Simulation summary

formula	symmetry	case	method	remark	result
monoclinic S₃Se₇Sn₃Zr₂	Cm	ultrathin sheet, 2L	r2SCAN meta-GGA	doubtful	IP 6.24 eV
trigonal As₂Bi₂Hf₃Zr (112̄0) surface	P3m1	t_film = 5.9 Å	GGA-PBEsol	-	calculated bandgap energy 0.00 eV
tetragonal AgCoTi₄ (101) surface	P4/mmm	t_film = 11.3 Å	r2SCAN+rVV10	-	density of states N(E) averaged over approximately EF ± 0.2 eV 0.725 states/eV per atom; spin polarisation of the electronic states near the Fermi level 19.01 %; largest on-site spin moment 1.529 μB
MgHg4SeTe4	Imm2	(100) surface, 6.8 Å film	AM05	-	IP 4.96 eV
tetragonal Ni₂Ta₃	I4/mmm	-	EAM (force field)	without LO-TO splitting	ω_max(Γ) 216 cm^-1
tetragonal In₉Mg₂Sn	P4/mmm	neutral V_In defect (site 4 of 4), 24-atom supercell, elemental reference states	r2SCAN meta-GGA	-	E_form 0.34 eV
monoclinic GeO₃Ta	C2	-	mBEEF	-	enthalpy of formation -2.14 eV/atom
trigonal CuGe₄	P3₁21	-	HSE06 hybrid DFT	-	density of states N(E) averaged over approximately EF ± 0.4 eV 0.354 states/eV per atom